Simulation summary

Task: estimate the GGA-PBEsol result for cubic NpAl3 (Pm-3m, no. 221) ([110] axis strained uniaxially by +3%) (remark: not the ground state; without LO-TO splitting).
Answer: maximum zone-center phonon frequency (no LO-TO splitting) 277 cm^-1

Task: estimate the SevenNet-0+D3(BJ) (machine-learned potential) result for monoclinic AgZn2GaS2Se2 (Cm, no. 8) (remark: without LO-TO splitting).
Answer: maximum zone-center phonon frequency (no LO-TO splitting) 339 cm^-1